DFT results

Ta2NbBiO10 (#6)
functional: DFT-r2SCAN
volume per atom: 14.4 Å^3/atom

PbCdSSe (#123)
functional: MACE-MPA-0 (machine-learned potential)
lowest optical phonon frequency at Γ (imaginary shown as negative): -67.77 cm-1

Ru3Co2Al5 (#12)
functional: DFT-PBE
density: 7.187 g/cm^3
average nearest-neighbour interatomic distance: 2.523 Å
a: 12.56 Å
unit-cell parameter b: 4.163 Å
c-axis length: 5.115 Å
lattice angle β of the conventional cell: 106.1 deg

Pt2GeSi (#26), +1.6% uniaxial strain along [100]
functional: DFT-PBEsol
a: 3.711 Å
unit-cell parameter b: 5.990 Å
c-axis length: 5.631 Å
density: 13.02 g/cm^3
average nearest-neighbour interatomic distance: 2.440 Å
min. Pt–1NN distance: 2.400 Å